formula & space group & functional & remark & formation energy [eV per atom] & experiment \\
\hline
cubic MgIrCuAl & F-43m, #216 & MS2 & - & -0.39 & - \\
Hf3Te5Se & R3 & rMS-RPBEl & doubtful: it includes the strain energy of another functional's geometry & -0.89 & - \\
rhombohedral ordered Mg0.25Cd0.75S0.5Se0.5 & R3m, #160 & GGA-PBEsol & - & -0.72 & - \\
MgZn4SSe4 & R3m & r²SCAN & - & -0.98 & - \\
cubic CsRb2P & Fm-3m, #225 & HSE & - & -0.11 & - \\
CsNO2 & Cm & GGA-PBEsol & - & -1.03 & CsNO2 (Pm-3m): formation enthalpy = -85 kcal/mol (298 K) \\
Sc2InN3 & P21/m & PET-OMAD-S (machine-learned potential) & - & -1.32 & - \\
rhombohedral Cd2Mn5Te7 & R3m, #160 & GGA-PBEsol & not the ground state & 0.00 & - \\